{"formula": "the reaction Cu(hfac)(cod)* → Cu(hfac)* + cod* on Al-terminated θ-CuAl2(001) precovered with 13.7 H per nm²", "case": "1.83 nm² cell, cod: 1,5-cyclooctadiene, hfac: hexafluoroacetylacetonate", "xc": "harmonic transition-state theory on optB88-vdW//rev-vdW-DF2", "remark": "the same calculation in rev-vdW-DF2 missed its lab check on clean surfaces' barriers; the surface itself rearranges; the layer rearranges into a higher form than its reference, and a lower one may exist; an adsorbed state may be short-lived; it may split as it lands; the barrier may be too high, as the path starts above the reactants' lowest state; may include a further rebuilding of the surface; the path may rise further; only an estimate, as no saddle converged; may be too fast, as any rise to the separated fragments isn't counted; further bonds break past the saddle", "log10 k_fwd (s⁻¹) at 200 °C": 0.7, "log10 k_fwd (s⁻¹) at 300 °C": 2.8, "log10 k_fwd (s⁻¹) at 400 °C": 4.3}
{"formula": "α-cristobalite SiO2(101) with 4.9 single silanols per nm²", "case": "band of the Si-O stretch of OH bonded to Ru and Si (one mode per cell) at the reacting site after the step O-H* + Ru(EtCp)(dmpd) → O-Ru(EtCp)* + Hdmpd (dmpd = 2,4-dimethylpentadienyl), 1.6 nm² cell", "xc": "GGA-PBEsol", "remark": "not checked against measurements; the product may have lower forms; rough, from few k-points", "IR intensity per cell summed over both in-plane directions [km/mol]": 98}
{"formula": "cubic rocksalt (B1) ZnO with sodium and aluminum substituting 25% and 25% of the cations, respectively", "case": "stress-free, one quasi-random Zn24Na12Al12O48 cell", "xc": "GGA-PBEsol", "remark": "the same calculation in r2SCAN+rVV10 missed its lab check", "total energy relative to the wurtzite structure [meV per formula unit]": -18.9}
{"formula": "a rearranged form of amorphous InGaZnO4 with OH, after adsorbing 6.9 HCl per nm²", "case": "1.16 nm² cell", "xc": "RPBE//r2SCAN+rVV10", "remark": "a rebuilt layer, which a real surface needn't reach; one patch of a glass that a learned potential made", "vacuum level shift relative to the unmodified surface, referenced to the electrostatic potential deep in the slab [eV]": 1.71}
{"formula": "reaction NiCp2(g) + SiCl4(g) + 3 H2(g) → NiSi(s) + 2 CpH(g) + 4 HCl(g)", "xc": "CCSD(T) with measured sublimation enthalpies and rev-vdW-DF2's formation energy of the solid", "reaction enthalpy at 298 K [eV]": 1.72}
{"formula": "gaseous PtH(CH3)2(cod)Br", "case": "cod: 1,5-cyclooctadiene", "xc": "ωB97X-D3(BJ)", "μ_tot [D]": 6.62}
{"formula": "outward P diffusion at the mixed Mo/Si-terminated (110) surface of tetragonal MoSi2", "case": "1.9 P atoms/nm², from its most stable site 2.15 to 4.3 Å deep to that on the surface", "xc": "BEEF-vdW on rescaled rev-vdW-DF2 geometries", "remark": "not checked against measurements; metastable, as a structure with a displaced host atom lies over 1 eV lower; a lower route may have been missed; the saddle leads to a state with a displaced host atom; not the effective barrier, as the route passes a lower minimum that would trap the atom", "energy of the saddle point relative to the starting site, without zero-point energy [eV]": 0.11}
{"formula": "interstitial O near the SiO2/Si(111) interface", "case": "0.5 Å into the Si from interface 2, bonded to 2 Si at charge 0, bonded to 2 Si at charge -2", "xc": "HSE", "remark": "one site in one model; one charge is only metastable; its depth differs with its charge; this method missed its lab check", "(0/-2) charge transition level above the Si VBM [eV]": 2.62, "E_C − E_t (0/-2, Si) [eV]": -1.49, "ε(0/-2) − E_VBM, a-SiO2 [eV]": 6.27, "E_CBM(a-SiO2) − ε(0/-2) [eV]": 1.21}
{"formula": "bare wurtzite ZnO(10-10)", "case": "F atom (bonded to 2 Zn of the surface) of the adsorbed product of the step WF6 → WF5* + F*, coverage 0.75 per nm²", "xc": "PBEsol ΔSCF on r2SCAN+rVV10 geometries", "remark": "its lab check passed, but had no case like this; the product may have lower forms", "E_B(F 1s) (adsorbate-free surface E_vac = 0, calibrated to one experimental line) [eV]": 688.96}
{"formula": "clean Ru(0001) single-crystal surface", "case": "ordered monolayer of the carboxylic acid C7HF5O2 (R-COOH → RCOO* + ½ H2, R = pentafluorophenyl)", "xc": "BEEF-vdW on rev-vdW-DF2 geometries", "remark": "this kind of calculation missed its lab check", "optimal packing density among 2.65, 3.17 and 3.97 (lowest energy per molecule) [molecules/nm²]": 3.97}
{"formula": "β-Ga2O3", "sg": "#12", "case": "Zr-for-Ga substitution next to a N-for-O substitution, charge 0, on the O site with 4 Ga at 1.87 to 2.07 Å and the Ga site with 6 O at 1.94 to 2.07 Å, atom: Ga with 5 O at 1.93 to 2.25 Å and 1 N at 1.95 Å, 2.0 Å from the defect", "xc": "r2SCAN ΔSCF", "remark": "such values missed their lab check, which had only other elements", "Ga 2p BE shift referenced to the same crystallographic site in the pristine host [eV]": -0.31, "Ga 2p binding energy minus its site-averaged value in the defect-free lattice [eV]": -0.36, "initial-state Ga 2p binding-energy shift with respect to the corresponding site in the pristine crystal [eV]": -0.17, "final-state contribution to the Ga 2p core-level shift relative to the same site in the perfect crystal [eV]": -0.14}
{"formula": "bare Ni(111)", "case": "etch step CH3Cl(g) → CH3 (on 3 Ni) + Cl (on 3 Ni) (CH3Cl breaking its C-Cl bond), 0.83 nm² cell", "xc": "r2SCAN+rVV10", "remark": "not checked against measurements", "E(TS) − E(adsorbed state) [eV]": 0.49, "apparent activation barrier relative to the separated reactants [eV]": -0.10, "reverse barrier [eV]": 2.29, "overall energy barrier (largest energy rise from any state to any later state) [eV]": 0.49}
{"formula": "gaseous RhCp(CO)(py)", "case": "name: carbonyl(cyclopentadienyl)(pyridine)rhodium", "xc": "binary-encounter-Bethe (BEB) theory on G0W0 levels//ωB97X-D3(BJ)", "remark": "not checked against measurements", "electron-impact TICS at 50 eV [Å²]": 35.6, "electron-impact TICS at 70 eV [Å²]": 37.5, "electron-impact TICS at 100 eV [Å²]": 36.5, "electron-impact TICS at 200 eV [Å²]": 29.1, "electron-impact TICS at 500 eV [Å²]": 17.2, "electron-impact TICS at 1000 eV [Å²]": 10.5}
{"formula": "W", "sg": "#223", "case": "vacancy-assisted Zn migration, on W's site, paired with a vacancy of W", "xc": "optB86b-vdW on r2SCAN geometries", "remark": "not checked against measurements", "migration barrier in all three dimensions [eV]": 2.80, "maximum saddle-point energy of the dopant-moving jumps, with the lowest dopant–vacancy pair as zero [eV]": 1.34, "solute–vacancy binding energy (positive = attractive) [eV]": 0.18}
{"formula": "the reaction AlH(CH3)2* → Al(CH3)2* + H* on Al/Ir-terminated IrAl(110) precovered with 9.8 F per nm²", "case": "1.02 nm² cell", "xc": "rev-vdW-DF2", "remark": "the layer has a lower arrangement that the search missed; the saddle has no imaginary mode on a rigid slab; the surface itself rearranges; the layer rearranges into a higher form than its reference, and a lower one may exist; the search may have missed a lower arrangement of the layer; may include a further rebuilding of the surface", "Al-H bond length in the transition state (breaking bond) [Å]": 2.85, "Bader charge on the adsorbate in the transition state (net) [e]": 1.20, "change in forward activation energy on including zero-point energy [eV]": -0.07}
{"formula": "CH3C(CH2)CH2 adsorbed on the Al/Cu-terminated (001) surface of η2-CuAl, indexed with b < c < a", "xc": "optB88-vdW//rev-vdW-DF2", "remark": "the same calculation in rev-vdW-DF2 missed its lab check", "formation energy with CH4(g) and H2(g) as reference states [eV]": 2.22}